Computed values

PET-OMat-S+D3(BJ) (machine-learned potential) gives ordered Hg0.2Cd0.8S (No. 82) an energy of formation of -0.58 eV/atom.
hybrid DFT (HSE06) gives Sn4H8N2S2 (No. 15) (+1% (001) biaxial strain) a computed band gap of 2.58 eV.
r2SCAN+D3(BJ) predicts that HfSe3 (No. 11) has a volume of 23.4 Å³/atom.
PET-MAD-S 1.6 (machine-learned potential) predicts that MgTaAu6 (No. 123) (-2.4% (100) biaxial strain) has an energy relative to the unstrained cell of 5.785 meV/atom and a mean in-plane stress, positive in tension of -2.284 GPa.